DFT results

Task: estimate the LAK ΔSCF on r2SCAN geometries result for a Ga atom (with a share of the trapped electrons; neighbours O at 1.81, 1.91 and 1.96 Å; nearest metal In at 2.60 Å; 1.54 Å from the defect) at an O vacancy (charge 0; the missing O was bonded to 1 In and 2 Ga; nearest metals Ga at 1.5 Å, In at 1.7 Å, Ga at 2.5 Å, Zn at 3.3 Å and In at 3.4 Å) in amorphous InGaZnO4 of low density (5.53 g/cm³) (remark: not checked against measurements; a learned potential made the glass).
Answer: core-level Ga 2p binding-energy shift (relative to its element's mean in the defect-free film) -0.90 eV